Within GGA-PBE, hexagonal VSe (P6₃/mmc) (with the lattice vectors of VP) is found to have a density of states within about 0.2 eV of the Fermi level of 0.706 states/eV per atom and a mean Fermi velocity of 3.764 10⁵ m/s.
Within PW91, NiAs-type SnCu (+2% uniaxial deformation along [0001]) is found to have a density of states within about 0.2 eV of the Fermi level of 0.345 states/eV per atom, a mean Fermi velocity of 11.55 10⁵ m/s, an energy relative to the unstrained cell of 2.661 meV/atom and a uniaxial stress, positive in tension of 2.127 GPa.
LaAl2Ge2 (P-3m1) (-2% uniaxial strain along [0001]) was studied in GGA-PBE, where its density of states within about 0.2 eV of the Fermi level equals 0.342 states/eV per atom, its energy relative to the unstrained cell equals 2.375 meV/atom and its uniaxial stress, positive in tension equals -1.703 GPa.
Within DFT-LDA, WIr2Cu (P4/mmm) (on the lattice of WIr2Al) is found to have a density of states within about 0.2 eV of the Fermi level of 0.759 states/eV per atom and a mean Fermi velocity of 5.470 10⁵ m/s.